In1 Lu1 Sn2 (P4/nmm, tetragonal), applied [110]–[001] shear of +3% by PBEsol -> electronic density of states near the Fermi level (within about 0.2 eV) 0.432 states/eV per atom, strain energy Es 1.585 meV/atom, tangential stress 0.638 GPa
Nb5 Ni1 Pt1 Ti1 (Pmm2, orthorhombic) by r2SCAN+rVV10 -> electronic density of states near the Fermi level (within about 0.2 eV) 0.763 states/eV per atom
Cd2 Cu3 Ni3 (Pmmm, orthorhombic), with the lattice vectors of Pt3Ni3Cd2 by PBEsol -> electronic density of states near the Fermi level (within about 0.2 eV) 0.648 states/eV per atom, Voigt–Reuss–Hill shear modulus 39.53 GPa, VRH-averaged elastic modulus E 102.8 GPa, νH 0.300, speed of sound (longitudinal, polycrystalline) 3.997 km/s, S-wave velocity of the polycrystalline material 2.137 km/s
IrHgO4 (P2/m) by r2SCAN -> electronic density of states near the Fermi level (within about 0.2 eV) 0.634 states/eV per atom
TaNb (Pmm2) by HSE06 -> electronic density of states near the Fermi level (within about 0.2 eV) 1.133 states/eV per atom
F4 Gd3 S2 (I4/mmm, tetragonal), -1.5% axial strain in the [001] direction by r2SCAN (remark: doubtful: the average over energy may be far from the value at the Fermi level itself, and can even change the other way) -> electronic density of states near the Fermi level (within about 0.2 eV) 1.217 states/eV per atom
quaternary Heusler MnFeCoGa (F-43m, cubic), +1.5% equibiaxial strain in (001) by PBEsol+SOC -> electronic density of states near the Fermi level (within about 0.2 eV) 0.949 states/eV per atom, maximum local spin moment 2.659 μB, maximum magnitude of the site-projected orbital moment 0.034 μB
B19 WIr (Pmma), +2.4% uniaxial strain along [001] by PBEsol -> electronic density of states near the Fermi level (within about 0.2 eV) 0.666 states/eV per atom, strain energy Es 13.30 meV/atom, uniaxial stress σ (positive in tension) 11.80 GPa